Calculated properties

At the r2SCAN ΔSCF on r2SCAN+rVV10 geometries level, a C atom (bonded to O and Co; one of 5 alike) of intact adsorbed dicobalt hexacarbonyl tert-butylacetylene on bare monoclinic HfO2(-111) (coverage 0.76 per nm²) (remark: not checked against measurements; at best metastable, as a reacted form is lower; less sure, as electrons probably drifted into a level that the hole pulls down) shows a core-level C 1s binding-energy shift (relative to C bonded to O and Co in gaseous CCTBA, a mean over 6 such atoms) of -1.02 eV and a final-state (screening) part of the C 1s shift (relative to C bonded to O and Co in gaseous CCTBA, a mean over 6 such atoms) of -0.98 eV.

At the HSE06 on r2SCAN geometries level, R3m InGaZnO4 with 11.1% of the Zn atoms replaced by Sr (1.4×10²¹ cm⁻³) (crystal with separate Ga and Zn layers, neutral dopants in a periodic supercell, undoped r2SCAN lattice parameters, without SOC) (remark: this method missed its lab check) shows a calculated change in E_g with doping (host-like valence edge to host-like conduction edge) of 0.144 eV.

According to PBE0-D3(BJ)/SMD//B3LYP-D4, H3O⁺-mediated Al–N bond hydrolysis in AlCl2(H2O)–NH2 (AlN cluster model) in aqueous solution (3 extra explicit H2O, [etchant] = 1 M, hydrolysis pathway) (remark: this method missed its lab check; the change with temperature is unreliable; the metal has fewer neighbors than in many solids, so may react far more easily than its film; the metal may hold too few waters; ωB97M-V's barriers on metals are below measured ones) has a log10 of the pseudo-first-order Eyring rate constant per bond in s⁻¹ at 80 °C and 1 mol/L etchant of 4.4 and a log10 of the pseudo-first-order Eyring rate constant per bond in s⁻¹ at 160 °C and 1 mol/L etchant of 4.3.

According to ωB97M-V//r2SCAN+rVV10, OH on the (101) surface of α-cristobalite SiO2 carrying 4.9 Cl atoms per nm² (coverage 0.61 per nm², reacted: its O on 1 Si, Cl came loose from the slab, and in the surface 1 Si-Cl bond opened) (remark: not checked against measurements; other products may be lower) has a reactive adsorption energy from the gas (negative if exothermic) of -1.21 eV.

According to RPBE//rev-vdW-DF2, H* on O-precovered, Al/Co-terminated CoAl(110) (4.4 O/nm²) (supercell area of 0.91 nm²) (remark: the same calculation in rev-vdW-DF2 missed its lab check on clean surfaces; the layer rearranges into a lower form than its reference) has a formation energy relative to H2(g) of -0.62 eV and a change in E_ads with respect to the pristine surface (positive = less strongly bound) of -0.02 eV.

At the r2SCAN+rVV10 level, EtOH adsorbed on AlN(10-10), with one OH on each top Al and one H on each top N (molecular adsorption, coverage 1.08 nm⁻²) (remark: the surface is metastable, as it has a lower form) shows a d_min(H···O) of O-H···O hydrogen bonds, adsorbate H to acceptor of 1.64 Å and a largest change in O-H bond length on adsorption of 0.034 Å.

According to r2SCAN, Si on La's site next to a vacancy of La in hexagonal La2O3 (P-3m1) (charge -2, C1 but nearly Cs symmetry, local vibrational mode: the 3rd highest of 5) (remark: its lab check passed, but had no case like this) has a harmonic vibrational frequency shift on substituting ³⁰Si for the defect's ²⁸Si of -12.2 cm-1.

According to HSE06, a Ni substitutional on Zr (Ni_Zr) in monoclinic zirconium dioxide (P21/c, no. 14) (net spin moment: 2 μB for charge +2, 1 μB for charge +1, metastable defect configuration for charge +1) (remark: the same atoms are lower as another defect; the host itself traps this carrier about as well) has a transition level ε(+1/+2) measured from the VBM of 0.49 eV and a transition level ε(+1/+2) measured down from the CBM of 4.80 eV.